Simulation summary

Calculations on an F-atom adlayer on NiAl(110) (Al/Ni-terminated) (5.7 F atoms/nm²) with RPBE on rescaled rev-vdW-DF2 geometries (remark: the same calculation in rev-vdW-DF2 missed its lab check on pure metals) yield a layer adsorption energy per F atom, referenced to HF(g) minus ½ H₂(g), exothermic negative of -0.83 eV.
With BEEF-vdW on rescaled rev-vdW-DF2 geometries, we obtain for a chemisorbed atomic F layer on the W(110) surface (10.5 F atoms/nm²) (remark: the same calculation in rev-vdW-DF2 missed its lab check on pure metals) a layer adsorption energy per F atom, referenced to HF(g) minus ½ H₂(g), exothermic negative of -1.18 eV.
With r2SCAN+rVV10 on rescaled rev-vdW-DF2 geometries, we obtain for an F-atom adlayer on TiSi(210) (Si/Ti-terminated) (axes b < c < a, 10.3 F atoms/nm²) (remark: the same calculation in rev-vdW-DF2 missed its lab check on pure metals; metastable, as a structure with a displaced host atom lies lower) a layer adsorption energy per F atom, referenced to HF(g) minus ½ H₂(g), exothermic negative of -1.18 eV.